First-principles data

Formula; Space group; System; Functional; Smallest-magnitude principal component of the carbon-13 HFC tensor [MHz]; Middle principal component of the carbon-13 HFC tensor (ordered by magnitude) [MHz]; A(¹³C) principal value (largest in magnitude) [MHz]; Core spin-polarisation contribution to the ¹³C Fermi contact term [MHz]
4H-SiC; P63mc; Ga on Si's site, 4H polytype, charge 0, spin 1/2, on the hexagonal site of Si, about C1 symmetry, nucleus: C with 4 Si at 1.89 to 1.90 Å, 6.05 Å from the atom with the most spin; HSE06; -1.57; -1.65; 21.0; -8.67